Computed values

- freestanding HfO2 membrane with (010) faces and 6 cation layers, derived from the polar oIII polymorph (Pca2_1), polar axis c, at +3% biaxial strain, bare: r2SCAN on r2SCAN+rVV10 geometries (remark: not checked against measurements; it may have no barrier to the lower form; only metastable) surface energy per unit area (mean of both faces, relative to the equally strained crystal) 1.92 J m-2, E − E_bulk(monoclinic P21/c, unstrained) 678.7 meV per cation, magnitude of the vacuum potential step across the slab 0.00 eV
- freestanding ZrO2 membrane with (011) faces and 8 cation layers, derived from the polar oIII polymorph (Pca2_1), polar axis c, at -3% biaxial strain, with 1 × (OH⁻ added on the positive face and H⁺ added on the negative face) per 36 Å² cell: one-shot HSE06 on r2SCAN+rVV10 orbitals and geometries (remark: not checked against measurements; it may have no barrier to the lower form; only metastable) surface energy per unit area (mean of both faces, relative to the equally strained crystal and free H2O at 0 K) 0.99 J m-2, energy relative to the bulk monoclinic (P21/c) phase without strain and free H2O at 0 K 403.8 meV per cation